Calculated properties

Q: What does DFT-HSE06 give for Na5AuCl4 in No. 12?
A: The density is 3.183 g/cm3, the ⟨d_NN⟩ is 2.805 Å, the lattice constant a is 13.56 Å, the unit-cell edge length b is 4.005 Å, the lattice constant c is 10.03 Å and the cell angle beta (conventional cell) is 119.6 degrees.

Task: estimate the DFT-r2SCAN result for TiMo in No. 227.
Answer: density 7.518 g/cm3, ⟨d_NN⟩ 2.743 Å, lattice constant a 6.334 Å and average nearest-neighbor distance at the 8-coordinate Ti site 2.743 Å

Q: What does DFT-r2SCAN give for Ca2NiCu3Ga4 in No. 115?
A: The density is 5.909 g/cm3, the ⟨d_NN⟩ is 2.572 Å, the lattice constant a is 4.063 Å, the lattice constant c is 10.36 Å and the average distance from the Cu site to its first coordination shell is 2.459 Å.

Task: estimate the DFT-r2SCAN result for Sb2RuFeO6 in No. 123.
Answer: density 6.901 g/cm3, ⟨d_NN⟩ 2.107 Å, lattice constant a 5.551 Å, lattice constant c 3.876 Å and average nearest-neighbor distance at the 12-coordinate Sb site 2.764 Å

Q: What does r2SCAN+rVV10 give for Ti2MoTe6 in No. 12?
A: The density is 6.409 g/cm3, the ⟨d_NN⟩ is 2.742 Å, the lattice constant a is 17.59 Å, the unit-cell edge length b is 3.695 Å, the lattice constant c is 8.173 Å and the cell angle beta (conventional cell) is 110.9 degrees.

Q: What does DFT-HSE06 give for CsICl6 in No. 148?
A: The density is 2.881 g/cm3, the ⟨d_NN⟩ is 2.624 Å, the lattice constant a is 10.16 Å, the lattice constant c is 9.145 Å and the average distance from the Cl site to its first coordination shell is 2.469 Å.

Task: estimate the DFT-r2SCAN result for ScGe3O6H3 in R3m.
Answer: density 3.276 g/cm3, ⟨d_NN⟩ 1.405 Å, lattice constant a 11.32 Å, lattice constant c 4.961 Å and average distance from the Ge site to its first coordination shell 1.737 Å

When HMgOF (phase not stated) is measured, the density is 2.743 g/cm³ (X-ray density, X-ray cell volume).
Q: What does DFT-HSE06 give for HMgOF in No. 31?
A: The density is 2.860 g/cm3, the ⟨d_NN⟩ is 1.448 Å, the lattice constant a is 3.061 Å, the unit-cell edge length b is 5.024 Å, the lattice constant c is 4.555 Å and the average nearest-neighbor distance at the 6-coordinate Mg site is 2.064 Å.

Q: What does r2SCAN+D3(BJ) give for Ta2HfS4Te2 in No. 156?
A: The density is 7.656 g/cm3, the ⟨d_NN⟩ is 2.622 Å, the lattice constant a is 3.366 Å, the lattice constant c is 20.42 Å and the average nearest-neighbor distance at the 6-coordinate Hf site is 2.913 Å.

Task: estimate the DFT-HSE06 result for MgCdGe2As4 in P1.
Answer: density 4.830 g/cm3, ⟨d_NN⟩ 2.488 Å, lattice constant a 7.013 Å, unit-cell edge length b 7.020 Å and lattice constant c 13.36 Å

Task: estimate the DFT-r2SCAN result for Ca4ZnCu5In2 in No. 38.
Answer: density 5.485 g/cm3, ⟨d_NN⟩ 2.802 Å, lattice constant a 8.820 Å, unit-cell edge length b 5.552 Å, lattice constant c 9.558 Å and average nearest-neighbor distance at the 6-coordinate In site 2.775 Å

Q: What does DFT-r2SCAN give for V7W5 in Cmmm?
A: The density is 12.26 g/cm3, the ⟨d_NN⟩ is 2.641 Å, the lattice constant a is 6.124 Å, the unit-cell edge length b is 18.37 Å, the lattice constant c is 3.073 Å and the average distance from the V site to its first coordination shell is 2.808 Å.